* N diffusion in bulk fcc Au: GGA-PBEsol (remark: the same calculation in r2SCAN missed its lab check) migration barrier of the interstitial N 0.73 eV
* N diffusion along the coincidence interface of Mo(110) with bcc Ta(110), matched at 9:8 surface cells, rotated by 19.5°, Ta strained by 1.1% and 1.1%: r²SCAN (remark: this method missed its lab check; an idealized interface; metastable, as the host can rebuild around the defect; the defect probably lies lower away from the interface; an atom of the conductor has entered the other material) migration barrier of the interstitial N (along [-111]) 1.47 eV, migration barrier of the interstitial N (along [1-12]) 1.51 eV